indium(II) sulfide [P63/mmc], Zn incorporated on the In sublattice, 1/16 substitution
functional: PBE+D3(BJ)
remark: doubtful: the moment doesn't fit the electron count, so bands are partly filled on this k-mesh
net spin moment of the cell: 0.556 μB
largest spin moment on one atom: 0.030 μB

CdCr2S4 [I41/amd], Al substituting for Cd, 1 in 4
functional: LAK
remark: doubtful: the moment doesn't fit the electron count, so bands are partly filled on this k-mesh
net spin moment of the cell: 24.89 μB
largest spin moment on one atom: 3.162 μB

BiSbSeTe2 [Cm], As incorporated on the Se sublattice (3-fold site), 1/6 substitution
functional: PBE+D3(BJ)
remark: doubtful
net spin moment of the cell: 0.278 μB
largest spin moment on one atom: 0.023 μB

MgO [Fm-3m], F substituting for O, 6.25% F
functional: r²SCAN
remark: doubtful
net spin moment of the cell: 0.343 μB
largest spin moment on one atom: 0.007 μB